Simulation summary

When orthorhombic Ti$_2$HfPb$_3$S$_9$ (Cmmm) is calculated with r2SCAN, the formation energy is -1.0 eV/atom.